First-principles data

C₂₁H₁₅BrO (space group Cc)
functional: r2SCAN+rVV10
energy separation between the two highest valence bands: 0.00 eV

RbAg(NO₃)₂ (space group P2₁/c)
functional: r2SCAN
energy separation between the two highest valence bands: 0.00 eV

Na2UMo2O10 (space group P212121)
functional: r2SCAN
energy separation between the two highest valence bands: 0.00 eV

C₉H₈OS (space group P2₁2₁2₁)
functional: r2SCAN+rVV10
energy separation between the two highest valence bands: 0.00 eV